Crystal; Case; Method; Remark; Reaction energy to the adsorbed products, relative to the separated reactants [eV]
bare TiN(100) surface; "reaction MoCl5 → MoCl4* + Cl* at a full inhibitor layer of butanoic acid (bound by nPrCOOH → C4H7O2* + ½ H2; 5.6 per nm²), 1.78 nm² of surface per supercell"; optB88-vdW//r²SCAN+rVV10; "not checked against measurements; a product has no bond to the surface, and might desorb"; 0.33